{"compound": "LaYO2", "space_group": "R-3m", "system": "electrons", "method": "r²SCAN + SOC", "remark": "The undoped crystal's own electrons and holes change the coefficient by 10 μV/K or more up to 10²⁰ per cm³ at 300 K, up to 10²¹ at 600 K and up to 10²¹ at 900 K, and the second set's often at heavier doping and lower temperature too. Those values hang on the overlap, and on giving electrons and holes the same relaxation time. r2SCAN can close a real gap. HSE06 gives these bands no gap", "Seebeck coefficient at 300 K (doping 1e+18 per cm³) [μV/K]": -13, "Seebeck coefficient at 300 K (doping 1e+19 per cm³) [μV/K]": -14, "Seebeck coefficient at 300 K (doping 1e+20 per cm³) [μV/K]": -23, "Seebeck coefficient at 300 K (doping 1e+21 per cm³) [μV/K]": -45}
{"compound": "cadmium indium iodide CdIn4I6", "space_group": "P4/mnc", "method": "r²SCAN+rVV10 and r²SCAN", "strongest infrared line [cm-1]": 37, "strongest infrared line's intensity [km/mol]": 387, "total infrared intensity [km/mol]": 1531, "highest polar longitudinal frequency [cm-1]": 152}
{"compound": "AgB3O5", "space_group": "Pna2_1", "system": "at 300 K", "method": "r²SCAN", "cubic forces at classical thermal displacements percent of harmonic": 11, "four phonon percent of heat carrying phonons scattering": 7, "tunnelling percent of conductivity": 23}
{"compound": "CaVTeO6", "space_group": "P-31c", "method": "r²SCAN", "nearest neighbours (Te–O) [Å]": 1.93, "nearest neighbours (V–O) [Å]": 1.94, "nearest neighbours (Ca–O) [Å]": 2.40}